Calculated properties

| Formula | Space group | Case | Functional | Electron affinity (EA) [eV] |
|---|---|---|---|---|
| orthorhombic Ag2GeTe2Se(100) | Cmc21 | terminated by Te over Ag, from the bulk band edges | r²SCAN+rVV10 | 4.81 |